- Na4WO5 in P-1: HSE06 hybrid DFT computed VBM–CBM gap 5.06 eV
- AgTcO2F4 in P-421m: r2SCAN meta-GGA volume per atom 15.1 Å³/atom